[LAK on r²SCAN geometries] amorphous InGaZnO4 of low density (5.53 g/cm³), O atom (bonded to 1 Ga and 2 Zn; 2.59 Å from the defect) at an O vacancy (charge 0; the missing O was bonded to 1 In, 1 Ga and 1 Zn; nearest metals Ga at 1.6 Å, In at 1.8 Å, Zn at 1.9 Å, Zn at 3.1 Å and Zn at 3.1 Å) (remark: such values missed their lab check; a learned potential made the glass; includes a lasting rearrangement of the glass): oxygen-17 quadrupolar coupling C_Q = 4.53 MHz